formula  symmetry  system  functional  result  experimental value
NbWMo2  Cmm2  under uniaxial strain of +3% in the [100] direction  WC  density of states within about 0.2 eV of the Fermi energy 0.511 states/eV per atom; mean Fermi velocity ⟨vF⟩ 6.704 10⁵ m/s  -
CdCl2-type NiCl2  -  -2% isotropic strain within the (0001) plane  PBE+D3(BJ)  cell length a 3.380 Å; length of lattice vector c 17.31 Å; mass density 3.771 g cm⁻³; mean nearest-neighbor separation 2.367 Å; minimum distance from Cl to its nearest neighbors 2.367 Å; distance from Cl to its farthest first-shell neighbor 2.367 Å  unstrained NiCl2 (R-3m): a = 3.47 Å, density = 3.54 g/cm³
ZrTiSi2  Pmn21  -1.5% uniaxial strain along [010]  DFT-PBEsol  elastic strain energy 2.051 meV atom⁻¹; stress along the uniaxial loading direction (positive for tension) -2.742 GPa  -
Li6CSe  P-6m2  -  PET-OMat-S (machine-learned potential)  minimum optical phonon frequency ω_min at the Γ point (imaginary modes negative) 105.6 cm-1  -